DFT results

Cu2Yb in Imma by r2SCAN meta-GGA -> g(EF) 0.57 per eV per atom
IrHgBr6 in C2/m by r²SCAN+rVV10 -> average Bader charge of Hg 0.72 e, average Bader charge of Ir 0.82 e, average Bader charge of Br -0.26 e
SnAu2Ag5 in Pbam by r2SCAN meta-GGA -> abs. cross section per particle volume (small sphere in water, 400–700 nm) 21 μm²/μm³, abs. cross section per particle volume (small sphere in water, 700–1350 nm) 2.4 μm²/μm³
La3Al2 in Immm by r2SCAN meta-GGA -> interband imaginary permittivity ε″ at 3 eV 11, interband imaginary permittivity ε″ at 5 eV 6.8
Fe5Pd7 in C2/m by r2SCAN meta-GGA (remark: metallic, and in good metals electrons carry most of the heat) -> B/G 3.19, compressional wave velocity 4.96 km/s, sound velocity vT (shear mode) 2.33 km/s, Debye velocity 2.63 km/s, characteristic Debye temperature Θ 324 K, theoretical minimum κL 0.92 W/m-K
LiMnSb in P4/nmm by r2SCAN meta-GGA -> compression modulus 38 GPa
CrPaAsO6 in P-31c by r²SCAN+U -> minimum Cr–O interatomic distance 2.00 angstrom, minimum As–O interatomic distance 2.02 angstrom, minimum Pa–O interatomic distance 2.17 angstrom
PdRuNb in Cmcm by r2SCAN meta-GGA -> elastic stiffness constant C44 21.0 GPa, elastic stiffness constant C55 117 GPa, elastic stiffness constant C66 98.1 GPa
ZnBeS2 in Pmc21 by r2SCAN meta-GGA -> B/G 1.79, compressional wave velocity 6.66 km/s, sound velocity vT (shear mode) 3.77 km/s, Debye velocity 4.19 km/s, characteristic Debye temperature Θ 486 K, theoretical minimum κL 1.2 W/m-K
SnNdRbBr6 in P312 by HSE06 hybrid DFT (remark: 4f levels left out) -> theoretical minimum direct band gap 4.12 eV, theoretical band gap with SOC 3.95 eV, theoretical direct gap Eg,dir with spin-orbit coupling included 3.95 eV
Al2ZnMgBa in Imm2 by r2SCAN meta-GGA -> shear modulus of elasticity 34.4 GPa, Young's modulus 82.7 GPa, ν 0.20, volumetric mass density 3.80 g/cm³, inverse volume compressibility 46.3 GPa, AU 0.28
In2ZnF4 in P21/m by r²SCAN+rVV10 -> density of states effective mass for electrons 1.2 m0, electron effective density of states (Nc) at room temperature 3.3e+19 cm⁻³, E_CB2 − E_CB1 0.30 eV, effective mass of holes 0.30 m0, effective hole mass for density of states calculations 0.37 m0, effective density of states in the valence band at room temperature 5.8e+18 cm⁻³